Simulation summary

DD-RSH-CAM gives an Ir_Ge center in cristobalite-like GeSe2 [I-42d] a distance from the Ir atom to its nearest neighbour, Se (charge -3) of 2.37 Å and a displacement of the Ir atom from the lattice site (charge -3) of 0.58 Å.